Q: What does HSE06 give for the (1 0 0) face of NiAsS (nickel arsenic sulfide) in No. 29 (thickness t = 11.2 Å)?
A: The calculated band gap is 0.00 eV.

Q: What does r2SCAN give for CsNaCuP in P21/m?
A: The calculated band gap is 0.82 eV.

Task: estimate the HSE06 result for Co5 Ge1 Si4 in No. 83.
Answer: calculated band gap 0.00 eV

Task: estimate the HSE06 result for inverse trirutile Cr<sub>2</sub>TeO<sub>6</sub>(0 0 1) (thickness t = 18.3 Å) (remark: doubtful: the cell's symmetry or starting geometry may have kept it from a lower structure).
Answer: calculated band gap 2.69 eV

Q: What does HISS give for Cu1 Mn2 Ti6 V6 in No. 69?
A: The calculated band gap is 0.00 eV.

Task: estimate the HLE17 result for the (100) surface of Ga5PSb4 in Imm2 (4.2 Å film).
Answer: calculated band gap 1.52 eV

Task: estimate the HSE06 result for Al2 As5 B1 In2(11-20) in No. 160 (thickness t = 8.0 Å).
Answer: calculated band gap 1.61 eV

Task: estimate the HSE06 result for La2 O6 Pt1 Zn1 in No. 148.
Answer: calculated band gap 3.53 eV

Q: What does HSE06 give for Ga2 Mg1 N4 Sn1 in No. 25?
A: The calculated band gap is 1.76 eV.

Task: estimate the HSE06 result for Au1 Ge2 La1 Pd1(1 0 0) in No. 129 (thickness t = 8.8 Å).
Answer: calculated band gap 0.00 eV

Q: What does HSE06 give for a (10-10) surface slab of C2 Mo1 V1 (thickness ≈ 10 Å, Ge substituted for the outermost C)?
A: The calculated band gap is 0.00 eV.

Q: What does HSE06 give for Ca1 Cd1 Cs2 I6(10-10) in No. 164 (thickness t = 14.3 Å)?
A: The calculated band gap is 3.56 eV.

Task: estimate the PBEsol+DMFT result for Al2 Cd1 Ir2 Mg1 Rh2 in No. 115.
Answer: calculated band gap 0.00 eV

Task: estimate the HSE12 result for As1 Ba2 Bi1 Hg1 in No. 36.
Answer: calculated band gap 0.30 eV

Task: estimate the LDA result for Co9 Mo1 Ta2 in No. 164.
Answer: calculated band gap 0.00 eV

Task: estimate the HSE06 result for N1 Sc2(11-20) in No. 166 (thickness t = 9.6 Å).
Answer: calculated band gap 0.00 eV

Q: What does HSE12s give for a free-standing 2D crystal of Mo3 S4 Se6 W2 in No. 8 (2 monolayers)?
A: The calculated band gap is 1.61 eV.

Task: estimate the PBEsol result for a (10-10) surface slab of Pb1 Yb1 Zn1 (~8 Å thick).
Answer: calculated band gap 0.00 eV

Task: estimate the DD-PBE0 result for Ca1 Cl2 S1 Sr1 in No. 10.
Answer: calculated band gap 5.90 eV

Q: What does r2SCAN give for Ag1 Cu2 Mg1(1 0 0) in No. 119 (thickness t = 7.7 Å)?
A: The calculated band gap is 0.00 eV.

Task: estimate the rev-vdW-DF2 result for SnGeSSe in P21/m.
Answer: calculated band gap 0.61 eV

Task: estimate the PBEsol result for Ge1 Hg1 Sb2 in No. 122.
Answer: calculated band gap 0.00 eV

Q: What does HSEsol give for Mg1 S2 Zn1 in No. 156?
A: The calculated band gap is 3.57 eV.

Task: estimate the HSE06 result for Ca3 In1 N3(0 0 1) in No. 63 (thickness t = 12.5 Å).
Answer: calculated band gap 1.10 eV